First-principles data

According to MACE-MPA-0 (machine-learned potential), La3As2Sb (P-3m1) has an enthalpy of formation of -1.47 eV per atom.
According to DFT-r2SCAN, VN (I4/mmm) (same cell size and shape as FeN) has a density of states within about 0.4 eV of the Fermi energy of 0.888 states/eV per atom and an ω_max(Γ) of the simulation cell of 553.0 cm-1.
According to SCAN, SnAlY (P-6m2) has a cell volume per atom of 23.6 Å³/atom.
According to HSE12s, InNi2Ta (Fm-3m) (remark: without LO-TO splitting) has a highest phonon wavenumber at q = 0 (without LO–TO splitting) of 197 cm-1.
At the DFT-r2SCAN level, Sn2Cu2Ni3Co (Fmmm) (remark: without LO-TO splitting) shows a highest phonon wavenumber at q = 0 (without LO–TO splitting) of 267 cm-1.
According to DFT-HSE06, ordered Sn0.2Ge0.7Si0.1 (Cm) has an enthalpy of formation of 0.04 eV per atom.
According to r2SCAN+rVV10, WTiS2Te2 (P-6m2) (uniaxial [11-20] strain of +2%) has a lowest Γ-point phonon frequency excluding acoustic modes (imaginary reported as negative) of 29.29 cm-1.
At the MACE-MPA-0 (machine-learned potential) level, MnCo (Pm-3m) shows a cell volume per atom of 11.9 Å³/atom.
At the DFT-r2SCAN level, ordered BaPdSi0.5Ge2.5 (Amm2) shows a bulk modulus B_0 of 77 GPa.
At the MS-B86bl level, Al4CuAg (P3m1) shows a cell volume per atom of 15.7 Å³/atom.
According to DFT-HSE06, LiNaAlGaS4 (I-4) has a D_calc of 2.447 g/cc, a nearest-neighbor distance averaged over all atoms of 2.348 angstrom, a cell parameter a of 5.937 angstrom, a unit-cell edge length c of 9.814 angstrom and an avg. distance from Al to its 4 NNs of 2.252 angstrom.
At the GW (G0W0 from HSE06) level, HfSiO4 (P-421m) shows a theoretical band gap of 5.48 eV. As measured, HfSiO4 (amorphous) has a band gap of 6.0 eV.
At the DFT (LDA) level, Co3NiSi2 (P-4m2) shows a density of states within about 0.4 eV of the Fermi energy of 1.071 states/eV per atom.
According to DFT-PBEsol, Ta2NbIr (P4/mmm) has a lowest Γ-point phonon frequency excluding acoustic modes (imaginary reported as negative) of 104.0 cm-1.
According to SevenNet-l3i5 (machine-learned potential), Al3Cu4W (I4/mmm) has a Voigt–Reuss–Hill shear modulus of 46.93 GPa, a Hill-averaged Young's modulus of 127.8 GPa, a stiffness matrix element C11 of 195.0 GPa, a stiffness matrix element C12 of 112.1 GPa, a stiffness matrix element C13 of 145.2 GPa and a stiffness matrix element C33 of 198.7 GPa.
According to PET-OMat-S (machine-learned potential), SnCaNaK (F-43m) (remark: without LO-TO splitting) has a highest phonon wavenumber at q = 0 (without LO–TO splitting) of 146 cm-1.
According to DFT-r2SCAN, NaLi2YAs2 (P-3m1) has an enthalpy of formation of -1.11 eV per atom.
At the r2SCAN+SOC level, MoSnPb (Ima2) shows an enthalpy of formation of 0.24 eV per atom.
At the DFT-PBEsol level, ordered In0.25Al0.25Ga0.5Sb (Amm2) (remark: without LO-TO splitting) shows a highest phonon wavenumber at q = 0 (without LO–TO splitting) of 309 cm-1.
At the DFT-HSE06 level, CsRb2ScP2O8 (P-3m1) shows a cell volume per atom of 15.7 Å³/atom.
At the DFT-PBEsol level, ordered In0.8Al0.2As0.8Sb0.2 (R3m) (+1.5% [1-100]/[11-20] shear strain) shows a lowest Γ-point phonon frequency excluding acoustic modes (imaginary reported as negative) of 30.04 cm-1.
At the DFT-HSE06 level, FeLaBa2O6 (Fm-3m) (remark: not the ground state) shows a D_calc of 6.401 g/cc, a nearest-neighbor distance averaged over all atoms of 2.128 angstrom, a cell parameter a of 8.372 angstrom and an avg. NN distance at the La site (6 neighbors) of 2.326 angstrom.
According to DFT-r2SCAN, Al4P3As (R3m) has a theoretical lowest direct band-gap energy E_dir of 2.616 eV.
According to AM05, Pt2Co (C2/m) has a net spin moment of 0.87 μ_B/atom.
According to DFT-r2SCAN, InTi2Mo (P4/mmm) has a product of resistivity and electron mean free path in the ab plane of 14.73 10⁻¹⁶ Ω m² and a ρλ figure of merit for c-axis transport of 14.74 10⁻¹⁶ Ω m².
According to PET-OMAD-S (machine-learned potential), ordered Ge0.125Si0.875 (Cm) (biaxially strained by -2.4% in the (001) plane) (remark: without LO-TO splitting) has a highest phonon wavenumber at q = 0 (without LO–TO splitting) of 517 cm-1.
According to DFT (LDA), ordered ZnSe0.5Te0.5 (I-42d) (remark: without LO-TO splitting) has a highest phonon wavenumber at q = 0 (without LO–TO splitting) of 225 cm-1.
According to rVV10, Mo3Se3S2Te (P1) (same cell size and shape as Hf3Se3S2Te) (remark: without LO-TO splitting) has a highest phonon wavenumber at q = 0 (without LO–TO splitting) of 420 cm-1.
According to DFT-r2SCAN, AlV2 (Cmcm) has an enthalpy of formation of -0.20 eV per atom.
At the DFT-r2SCAN level, La3GdY4Bi4 (C2/m) shows a density of states within about 0.4 eV of the Fermi energy of 0.730 states/eV per atom, an electron spin polarization in an energy window around E_F of -2.34 %, a highest spin moment of any atom of 7.674 Bohr magnetons and a mixing energy relative to LaYBi and GdYBi in the I4/mmm structure of 5.26 meV atom⁻¹.
According to DFT-r2SCAN, CsKAsF6 (P3m1) has a stiffness matrix element C33 of 8.07 GPa, a stiffness matrix element C44 of 9.47 GPa, a Hill-averaged Poisson ratio of 0.241, a v_L (polycrystal) of 2.517 km s⁻¹, a transverse elastic wave velocity in the polycrystal of 1.470 km s⁻¹ and an elastic Debye temperature θ_D of 187.4 K.
At the DFT (LDA) level, Pt2MnMg (Pmmm) shows an enthalpy of formation of -0.47 eV per atom.